DFT results

With r²SCAN+rVV10, we obtain for the reaction O-H* + InMe3 → O-InMe2* + CH4 (InMe3 = trimethylindium) at a full inhibitor layer of aniline (bound by aniline + OH* → C6H6N* + H2O; 4.2 per nm²) on amorphous HfO2 with 6.7 OH per nm² (1.19 nm² cell) (remark: one patch of a glass that a learned potential made) a Bader partial charge on the reacting O atom in the transition-state structure of -1.31 e, a Bader partial charge on the reacting H atom in the transition-state structure of 0.46 e, a Bader partial charge on the reacting In atom in the transition-state structure of 1.33 e and a Bader partial charge on the reacting C atom in the transition-state structure of -0.48 e.
With transition-state theory on optB88-vdW//r²SCAN+rVV10, we obtain for the reaction C2H3O2* + N2H4 → AcOH + NHNH2* at a full inhibitor layer of acetic acid (bound by AcOH + OH* → C2H3O2* + H2O; 0.7 per nm²) on methylated amorphous SiO₂ with 2.8 Si-CH₃/nm² and 1.4 OH/nm² (model of SiOCH) (cell footprint 1.45 nm², gas pressure set to 10 Pa) (remark: r2SCAN+rVV10 missed its lab check on layers' densities and losses; one patch of a glass that a learned potential made; the slab may have a lower form) a log10 of the rate coefficient for desorption of the gaseous product in s⁻¹ at 250 °C of 13.0.
With r²SCAN+rVV10, we obtain for the reaction HfCp(NMe2)3 → C11H22HfN3* + H* (by C-H scission; HfCp(NMe2)3 = (cyclopentadienyl)tris(dimethylamido)hafnium) at a full inhibitor layer of butyltrihydroxysilane (bound by Si(nBu)(OH)3 → SiC4H11O3* + ½ H2; 5.4 per nm²), less one molecule per cell, on W (110), bare (1.48 nm² periodic slab model) (remark: not checked against measurements; from a constrained structure, not a true saddle; the reference layer relaxed to a lower form) a transition-state energy referenced to the reactants at infinite separation of 5.14 eV, an activation barrier relative to the adsorbed state of 5.90 eV and a TS energy on the inhibited surface relative to that on the uninhibited surface, each at its best site of 8.35 eV.
Calculations on tricarbonyl(trimethylenemethane)ruthenium adsorbed on a full inhibitor layer of butanethiol (bound by BuSH + OH* → C4H9S* + H2O; 5.8 per nm²) on La₂O₃(0001) (hexagonal, hydroxylated, 10.0 OH/nm²) (1.20 nm² periodic slab model) with rev-vdW-DF2//r²SCAN+rVV10 (remark: not checked against measurements; the slab has a lower form; the surface has many forms, and lower ones may exist) yield an adsorption energy of the intact molecule, negative when bound of -0.27 eV.
Calculations on the reaction [C4H9S]* + MoO2(acac)2 → acac* + [C4H9S]MoO2(acac) (MoO2(acac)2 = bis(acetylacetonato)dioxomolybdenum) at a full inhibitor layer of butanethiol (bound by BuSH → C4H9S* + ½ H2; 5.6 per nm²), less one molecule per cell, on clean TiN(100) surface (cell footprint 1.78 nm², gas pressure set to 10 Pa) with transition-state theory on r²SCAN+rVV10 (remark: not checked against measurements; a higher saddle may lie on the way; a structure isn't fully relaxed; from a constrained structure, not a true saddle; its electronic state is in doubt; the reference layer relaxed to a lower form; with estimated vibrations) yield an Arrhenius activation energy of the reaction from the adsorbed state at 250 °C of 2.60 eV, a log10 of the frequency factor for reaction of the adsorbed molecule in s⁻¹ at 250 °C of 10.4 and a log10 of the rate constant from the adsorbed state in s⁻¹ at 250 °C of -14.7.
Calculations on H2 adsorbed on amorphous Ta2O5 with 4.7 OH per nm², carrying the product of O-H* + MoO2(acac)2 → O-MoO2(acac)* + Hacac (1.27 nm² cell) with r²SCAN+rVV10 (remark: one patch of a glass that a learned potential made; the precursor's own reaction is doubtful; the reference surface relaxed to a lower form; the slab has a lower form) yield a shortest H–H distance between the molecule and the surface of 2.15 Å and a q_Bader of the adsorbed molecule of 0.01 e.
Calculations on the reaction Ru(tmm)(CO)3 → Ru(tmm)(CO)2* + CO* (Ru(tmm)(CO)3 = tricarbonyl(trimethylenemethane)ruthenium) at a full inhibitor layer of phenol (bound by phenol → C6H5O* + ½ H2; 2.5 per nm²) on Ru (0001), bare (cell footprint 1.57 nm², gas pressure set to 10 Pa) with transition-state theory on rev-vdW-DF2//r²SCAN+rVV10 (remark: not checked against measurements; from a constrained structure, not a true saddle; the inhibitors move aside, over an unknown barrier; the top may be a constrained point on the way into the layer; with estimated vibrations) yield an Arrhenius activation energy of the reaction from the adsorbed state at 250 °C of 1.53 eV, a log10 of the rate constant from the adsorbed state in s⁻¹ at 250 °C of -2.7, a log10 of the back-reaction rate constant in s⁻¹ at 250 °C of 1.6 and a log10 of the site-normalised forward rate (s⁻¹) at 250 °C, reverse step neglected of -12.3.
Calculations on bis(acetylacetonato)dicarbonylruthenium adsorbed on silicon (100) surface, 2×1 dimer reconstruction, with one hydrogen atom on each dimer atom (cell footprint 2.36 nm², gas pressure set to 10 Pa) with transition-state theory on optB88-vdW//r²SCAN+rVV10 (remark: not checked against measurements) yield a log10 of the equilibrium site occupancy (fraction of sites) by the intact molecule at 250 °C, neglecting reactions of -8.1.
With HSE06-D3(BJ)//r²SCAN+rVV10, we obtain for (1-ethyl-1,4-cyclohexadiene)(ethylbenzene)ruthenium adsorbed on wurtzite CoO(0001) with 5.7 bridging OH per nm² (a model of native cobalt oxide) (1.40 nm² periodic slab model) (remark: not checked against measurements; crowded by its periodic images) an adsorption energy of the intact molecule, negative when bound of -1.04 eV.
With transition-state theory on optB88-vdW//r²SCAN+rVV10, we obtain for the reaction Ru(dmbd)(CO)3 → Ru(dmbd)(CO)2* + CO* (Ru(dmbd)(CO)3 = tricarbonyl(2,3-dimethylbutadiene)ruthenium) on bare Pnma-NiSi(010) (b < a, c) (cell footprint 1.13 nm², gas pressure set to 10 Pa) (remark: r2SCAN+rVV10 missed its lab check on sticking probabilities; a lower, reacted state exists; includes a rearrangement of the surface; the product can fall back, so it assumes a further step that takes 1 s; the slab has a lower form) a log10(r_net / s⁻¹) per site at 150 °C, competing reactions neglected of 4.1, a log10(r_net / s⁻¹) per site at 250 °C, competing reactions neglected of 3.7, a log10(r_net / s⁻¹) per site at 350 °C, competing reactions neglected of 1.1 and a log10(r_net / s⁻¹) per site at 450 °C, competing reactions neglected of -1.1.
Calculations on the reaction Ge-H* + MoOCl4 → Ge-(MoOCl4·H)* on Si₀.₅Ge₀.₅(100) carrying OH on the Si and H on the Ge of each dimer, alternately on either side of the row (1.22 nm² periodic slab model) with r²SCAN+rVV10 (remark: one random arrangement of the alloy) yield a H-Mo distance of the bond formed in the reaction, in the product geometry of 1.65 Å and an O-Ge distance of the bond formed in the reaction, in the product geometry of 1.88 Å.
Calculations on the reaction Si(NCO)4 → Si(NCO)3* + NCO* at a full inhibitor layer of butanethiol (bound by BuSH → C4H9S* + ½ H2; 5.9 per nm²), less one molecule per cell, on Mo (110), bare (1.54 nm² periodic slab model) with r²SCAN+rVV10 (remark: the inhibitors move aside, over an unknown barrier) yield a dTS(Si–N), reacting atoms of 2.35 Å and a dTS(N–Mo), reacting atoms of 2.09 Å.
Calculations on the reaction Ru(tmm)(CO)3 → Ru(tmm)(CO)2* + CO (Ru(tmm)(CO)3 = tricarbonyl(trimethylenemethane)ruthenium) at a full inhibitor layer of aniline (bound by aniline → C6H6N* + H*; 2.7 per nm²), less one molecule per cell, on bare a-Al₂O₃ (1.11 nm² periodic slab model) with r²SCAN+rVV10 (remark: an unconfirmed saddle; one patch of a glass that a learned potential made) yield a dTS(Ru–O), reacting atoms of 2.72 Å and a dTS(Ru–C), reacting atoms of 2.74 Å.
Calculations on the reaction HfCl4 → HfCl3* + Cl* at a full inhibitor layer of butylphosphonic acid (bound by BuPO3H2 → PC4H10O3* + ½ H2; 4.8 per nm²) on bare Pt(111) (1.67 nm² cell, gas at 10 Pa) with transition-state theory on rev-vdW-DF2//r²SCAN+rVV10 (remark: not checked against measurements; from a constrained structure, not a true saddle; the final products' energy is unknown; the inhibitors move aside, over an unknown barrier; with estimated vibrations) yield a log10(r_net / s⁻¹) per site at 150 °C, competing reactions neglected of -21.6, a log10(r_net / s⁻¹) per site at 250 °C, competing reactions neglected of -17.5 and a log10(r_net / s⁻¹) per site at 350 °C, competing reactions neglected of -14.7.
Calculations on the reaction C4H9S* + H2O → BuSH + OH* at a full inhibitor layer of butanethiol (bound by BuSH + OH* → C4H9S* + H2O; 3.8 per nm²) on model Ru native oxide: disordered RuO₂ overlayer on Ru(0001), 3.8 OH per nm² (cell footprint 1.57 nm², gas pressure set to 10 Pa) with transition-state theory on r²SCAN+rVV10 (remark: this method missed its lab check on layers' densities and losses; a higher saddle may lie on the way; a structure isn't fully relaxed; one patch of a glass that a learned potential made) yield a log10 of the back-reaction rate constant in s⁻¹ at 250 °C of 11.1 and a log10 of the reactive uptake coefficient at 250 °C of -13.2.
Calculations on the reaction Cl* + MoF6 → F* + MoF5Cl on β-Si₃N₄(0001) terminated with 6.0 Cl/nm² and 6.0 NH/nm² (1.50 nm² periodic slab model) with r²SCAN+rVV10 (remark: this method missed its lab check on barriers) yield an activation barrier relative to the adsorbed state of 1.69 eV and a transition-state energy referenced to the reactants at infinite separation of 1.44 eV.
Calculations on the reaction [C4H9S]* + TiBr4 → Br* + [C4H9S]TiBr3 at a full inhibitor layer of butanethiol (bound by BuSH → C4H9S* + ½ H2; 6.1 per nm²) on bare Cu(111) (1.48 nm² cell) with r²SCAN+rVV10 (remark: not checked against measurements; an inhibitor lifts off the surface, over an unknown barrier; includes a rearrangement of the surface; the top may be a constrained point on the way into the layer) yield a transition-state energy referenced to the reactants at infinite separation of 2.78 eV.
With transition-state theory on optB88-vdW//r²SCAN+rVV10 (no better than guessing on published processes), we obtain for the initial uptake of RuO4 with no inhibitor on bare Ru(0001) versus β-Si3N4(0001) with 6.0 Cl and 6.0 NH per nm² (gas-phase precursor at a pressure of 10 Pa) (remark: r2SCAN+rVV10 missed its lab check on sticking probabilities; first steps on ideal surfaces, not a film's selectivity; this approach missed its lab check on selectivity; uptake on Ru(0001) may be too high; uptake on chlorinated Si3N4 may be too low) a log₁₀ of the Ru(0001)-to-chlorinated Si₃N₄ uptake rate ratio at 150 °C of 21.2 and a log₁₀ of the Ru(0001)-to-chlorinated Si₃N₄ uptake rate ratio at 250 °C of 18.0.
Calculations on the reaction O-H* + Ru(PhEt)(Et-chd) → O-Ru(PhEt)(Et-chd·H)* (Ru(PhEt)(Et-chd) = (1-ethyl-1,4-cyclohexadiene)(ethylbenzene)ruthenium) on OH-terminated a-WO₃ (4.1 OH/nm²) as a model for tungsten native oxide (cell footprint 1.46 nm², gas pressure set to 10 Pa) with transition-state theory on HSE06-D3(BJ)//r²SCAN+rVV10 (remark: r2SCAN+rVV10 missed its lab check on sticking probabilities; a higher saddle may lie on the way; a lower path may exist; an electron probably moves on adsorption; an upper limit; crowded by its periodic images; its electronic state is in doubt; one patch of a glass that a learned potential made; the adsorbed molecule is an ion; the product can fall back, so it assumes a further step that takes 1 s; with estimated vibrations) yield a log10(r_net / s⁻¹) per site at 150 °C, competing reactions neglected of -4.4, a log10(r_net / s⁻¹) per site at 250 °C, competing reactions neglected of -3.9, a log10(r_net / s⁻¹) per site at 350 °C, competing reactions neglected of -3.6 and a log10(r_net / s⁻¹) per site at 450 °C, competing reactions neglected of -3.8.